Simulation summary

crystal; symmetry; system; method; result
BaMgAu; P31m; -; DFT (PBEsol); DOS near E_F (about ±0.4 eV) 0.662 states/eV per atom
Ga7P2As4Sb; R3m; -; HISS; "theoretical largest energy gap near the Fermi level 0.854 eV; theoretical HOMO-LUMO energy gap ΔE_HL 0.854 eV"
Hf2Mn3Ge; No. 194; -; DFT (PBEsol); E_f -0.4 eV per atom
Cd3SnS4; No. 123; point defect Sn_Cd^{×} (site 2 of 2), 32-atom supercell; r²SCAN+rVV10; DOS near E_F (about ±0.4 eV) 0.126 states/eV per atom